First-principles data

formula; symmetry; case; functional; density of states N(E) averaged over approximately EF ± 0.4 eV [states/eV per atom]
ZrPd6Bi; P4/mmm; Bi-site Sb (Sb_Bi), 1 out of 4; vdW-DF2; 0.441